When CsKCa2P2 (P4mm, #99) is calculated with LDA+SOC, the volume is 30.6 Å^3/atom. When ZnMn2CrO6 (R3, #146) is calculated with HSE06 (remark: doubtful: the cell's symmetry or starting geometry may have kept it from a lower structure), the computed band-gap energy is 0.00 eV. We ran vdW-DF2 on SrCdO2 (P4/mmm, #123) and found that its density of states within about 0.2 eV of the Fermi energy is 0.157 states/eV per atom, its Fermi-surface average of v_F is 1.671 10⁵ m/s, its G_VRH is 51.31 GPa, its E_VRH is 129.5 GPa, its c11 is 155.5 GPa and its c12 is 58.75 GPa. When Fe3NiSi4 (R3, #146) (external pressure of 2.5 GPa) is calculated with LAK, the density of states within about 0.2 eV of the Fermi energy is 0.332 states/eV per atom, the spin polarization ratio near the Fermi energy is -53.81 % and the largest local spin magnetic moment μ_spin is 0.860 Bohr magnetons.